First-principles data

formula; case; method; remark; smallest distance between an sulfur atom and any molybdenum atom [Å]; Bader charge of the S solute [e]; GB expansion along the plane normal, referenced to the clean GB [Å]
bcc-Mo Σ19 (116)[1-10] symmetric tilt grain boundary containing S; interstitial, 3.27 solute atoms per nm²; r²SCAN; the solute changed the boundary's structure; 2.36; -1.24; 0.29